thermal ALD of CuAl2 on Al/Cu-terminated θ-CuAl2(101) from [Cu(iPr-amd)]2, then Al(CH3)2Cl, then H2, doses: 10 Pa for 2 s then 100 Pa for 10 s then 100 Pa for 10 s, with 5 s purges, iPr-amd: N,N'-diisopropylacetamidinate / a mean-field microkinetic model on r2SCAN+rVV10//rev-vdW-DF2 (worse than guessing on published processes) (remark: this model missed its lab check; growth from the precursor alone may be false; the precursor already loosens a ligand as it lands; the model has no sink for the precursor's carbon, so any that stays limits growth; saturation is unsure, as dense layers rebuild the surface; growth, off the film's composition, with solid AlN favoured; the co-reactant alone keeps depositing its own metal; the cycles swing, perhaps falsely, and their mean is taken) / net Al growth per cycle (200 °C): 0.53 atoms/nm² / net Cu growth per cycle (200 °C): 1.5 atoms/nm²